With rVV10, we obtain for TeAsCl [No. 156] (remark: without LO-TO splitting) a highest optical phonon frequency at Γ of 230 1/cm. Calculations on Ba2CN2I2 [No. 12] with PBEsol (remark: without LO-TO splitting) yield a highest optical phonon frequency at Γ of 1973 1/cm. With PET-MAD-S 1.6 (machine-learned potential), we obtain for FrInO2 [No. 122] (remark: without LO-TO splitting) a highest optical phonon frequency at Γ of 665 1/cm. With PET-MAD-S 1.6 (machine-learned potential), we obtain for CuGaGe [No. 216] (remark: without LO-TO splitting) a highest optical phonon frequency at Γ of 188 1/cm. With PBEsol, we obtain for TaRu2 [No. 141] (remark: without LO-TO splitting) a highest optical phonon frequency at Γ of 236 1/cm. Calculations on Ca2SnTe3 [Immm] with PBEsol (remark: without LO-TO splitting) yield a highest optical phonon frequency at Γ of 179 1/cm. Calculations on YCu2Zn [Pnma] with PBEsol (remark: without LO-TO splitting) yield a highest optical phonon frequency at Γ of 219 1/cm. Calculations on In2TiF6 [No. 12] with r²SCAN (remark: doubtful: it relaxed to a cell whose proportions differ from the given one's by over 8%; without LO-TO splitting) yield a highest optical phonon frequency at Γ of 595 1/cm.